First-principles data

| Crystal | Space group | Case | Functional | Cubic forces at classical thermal displacements percent of harmonic | Four phonon percent of heat carrying phonons scattering | Tunnelling percent of conductivity |
|---|---|---|---|---|---|---|
| CuAlCl4 | Pna21 | at 300 K | r2SCAN+rVV10 | 22 | 22 | 28 |
| BaCo2(PO4)2 | R-3 | T = 300 K | r2SCAN+U | 14 | 8 | 7 |
| In2S5 | Cc | T = 300 K | r2SCAN+rVV10 | 19 | 23 | 21 |
| Mn2PS6 | P-31m | T = 300 K | r2SCAN+rVV10 | 15 | 6 | 1 |
| Zn3P2S8 | P-4n2 | T = 600 K | r2SCAN meta-GGA | 23 | 18 | 11 |
| MnNbO4 | C2/m | T = 600 K | r2SCAN+U | 22 | 10 | 17 |
| YSbF8 | P21/m | T = 300 K | r2SCAN meta-GGA | 17 | 15 | 21 |
| CrSe2 | R3m | T = 600 K | r2SCAN+rVV10 | 23 | 7 | 0.00 |
| BiGaO3 | Pcca | T = 300 K | r2SCAN meta-GGA | 16 | 12 | 15 |
| AgMgRhF6 | P-31c | T = 300 K | r2SCAN meta-GGA | 19 | 13 | 12 |
| YBiS3 | P21/m | T = 600 K | r2SCAN+rVV10 | 26 | 9 | 10 |
| LaInTeO6 | P-31c | T = 300 K | r2SCAN meta-GGA | 14 | 4 | 5 |
| CaZn2Ti2O7 | Imm2 | at 300 K | r2SCAN meta-GGA | 16 | 6 | 9 |
| Ge2TeSe | R3m | T = 600 K | r2SCAN+rVV10 | 27 | 18 | 7 |
| Ba2SrO3 | Immm | T = 300 K | r2SCAN meta-GGA | 18 | 15 | 11 |
| Y2O2Se | P-3m1 | T = 600 K | r2SCAN meta-GGA | 20 | 9 | 3 |